First-principles data

Within HSE06, the cesium manganese sulfide Cs2MnS2 (Ibam, orthorhombic) is found to have a computed Eg of 3.5 eV.